First-principles data

MnSiO3 (C2/c, monoclinic) by r²SCAN+U+rVV10 → density 3.82 g/cm³, ΔE vs. competing phases -3 meV/atom; vs expt.: MnSiO3 (P-1): density 3.6 g/cm³ (293 K)
Au4Pd4Mg (I4/mmm, tetragonal) by r2SCAN meta-GGA → density 14.16 g/cm³, ΔE vs. competing phases 9 meV/atom, cohesive energy per atom 3.82 eV per atom, electronic density of states at the Fermi level N(E_F) 0.32 per eV per atom
SnTiO4 (I4_1md, tetragonal) by r2SCAN meta-GGA → density 5.66 g/cm³, ΔE vs. competing phases 49 meV/atom, cohesive energy per atom 5.77 eV per atom
GdBaO3 (R-3c, rhombohedral) by r²SCAN+rVV10 → density 6.89 g/cm³, ΔE vs. competing phases 126 meV/atom, cohesive energy per atom 6.02 eV per atom, electronic density of states at the Fermi level N(E_F) 0.26 per eV per atom
LaSbO3 (P2_1/m, monoclinic) by r2SCAN meta-GGA → density 6.36 g/cm³, ΔE vs. competing phases 80 meV/atom, cohesive energy per atom 5.57 eV per atom
ZnAg16Ca7Se16 (C2, monoclinic) by r²SCANh → density 6.02 g/cm³, ΔE vs. competing phases 33 meV/atom
BaBeSiO4 (Cm) by r2SCAN meta-GGA → density 4.14 g/cm³, ΔE vs. competing phases 8 meV/atom, cohesive energy per atom 6.31 eV per atom
wurtzite-stannite MnCu2GeSe4 by r2SCAN meta-GGA → density 5.30 g/cm³, ΔE vs. competing phases 12 meV/atom, cohesive energy per atom 3.58 eV per atom; vs expt.: density 5.26 g/cm³ (orthorhombic, calculated from lattice parameters)
InAl3Sb4 (P-43m) by r2SCAN meta-GGA → density 4.61 g/cm³, ΔE vs. competing phases 7 meV/atom, cohesive energy per atom 3.17 eV per atom
orthorhombic Cu2BaSe2 by r2SCAN meta-GGA → density 6.47 g/cm³, ΔE vs. competing phases 1 meV/atom, cohesive energy per atom 4.03 eV per atom
KGe3As3 (Pnma, orthorhombic) by r2SCAN meta-GGA → density 4.25 g/cm³, ΔE vs. competing phases 18 meV/atom, cohesive energy per atom 3.26 eV per atom
Sc2FeGa8 (P4/mmm) by r2SCAN meta-GGA → density 6.47 g/cm³, ΔE vs. competing phases 3 meV/atom, cohesive energy per atom 3.63 eV per atom, electronic density of states at the Fermi level N(E_F) 0.30 per eV per atom